Computed values

crystal & case & theory & remark & Arrhenius activation energy of the reaction from the adsorbed state (250 °C) [eV] & log10 of the rate constant of the reaction from the adsorbed state in s⁻¹ (250 °C) & log10 of the reverse rate constant in s⁻¹ (250 °C) & log10 of the reaction probability per collision (250 °C) \\
\hline
TiN(111) surface with 1 ML of NH at the lattice positions of the next N layer & reaction Mo(CO)6 → Mo(CO)5* + CO, 0.93 nm² periodic slab, gas held at 10 Pa & transition-state theory on rev-vdW-DF2//r2SCAN+rVV10 & this method missed its lab check on sticking probabilities; a lower path may exist & 1.28 & 1.2 & 8.0 & -12.5 \\